DFT results

## Zr₂Ti₂NbN₅ (space group C2/m)
PET-MAD-S 1.6 (machine-learned potential) results
bulk modulus B: 232 GPa

## RhPbBi (space group Ima2), (010) surface, 10.1 Å film
GGA-PBEsol results
work function: 3.95 eV

## corundum-type In2O3 (space group R-3c), (0001) surface, 4.9 Å film
GGA-PBE results
specific surface energy: 1.07 J/m²

## Pb4SeS3 (space group Pm-3m)
rSCAN results
computed largest gap near EF: 0.583 eV
computed gap between the highest occupied and lowest unoccupied levels: 0.583 eV

## ordered Sc₀.₅Al₀.₅N (space group Cm)
r²SCAN results
volume: 12.1 Å3/atom

## TiO2 (space group Pnma), (001) surface, 9.1 Å film
GGA-PBE results
mean NN distance: 1.861 Å
film thickness measured between the outermost atomic centers: 7.776 Å
minimum atomic pair distance r_min: 1.808 Å

## SnBiSbTe₄ (space group R3m), isolated sheet, 1-layer-thick film
rev-vdW-DF2 results
electron affinity (EA): 4.52 eV

## Pb3S2Se (space group P-3m1), (11-20) surface, 8.4 Å film
BLYP results
ionization potential (IP): 4.36 eV

## TaSiC₂ (space group P3m1), (112̄0)-oriented surface, 9.7 Å thick film
revPBE results
work function: 3.84 eV

## ordered Sn₀.₅Si₀.₅O₂ (space group I4₁/amd), (110)-oriented surface, 9.3 Å thick film
GGA-PBEsol results
electron affinity (EA): 6.22 eV

## Ag2F (space group P-3m1), O substituting for F, 1 in 9
LDA results
lattice parameter along the a axis: 2.908 Å
lattice parameter c: 5.581 Å
mean dopant–neighbour distance over the 6 closest atoms: 2.313 Å
atomic volume change ΔΩ/Ω0: -0.465 %

## ordered AlP₀.₅Sb₀.₅ (space group R3m), (112̄0)-oriented surface, 16.6 Å thick film
PBE0@PBE results
computed minimum direct energy gap: 2.183 eV

## AuCu3-type ScIn3 (space group Pm-3m)
GGA-PBEsol results
remark: doubtful
mean magnitude of the group velocity on the Fermi surface: 5.948 10⁵ m/s

## ZrSnGeSi₃N₈ (space group Pm)
HSE06@PBE results
computed E_gap: 3.13 eV

## Sn₆MgZnO₈, isolated sheet
HSE06@PBE results
remark: doubtful
electron affinity (EA): 2.00 eV

## Au₂WS₄ (space group P4̄2m), isolated sheet, 2-layer slab
HSE06@PBE results
electron affinity (EA): 3.93 eV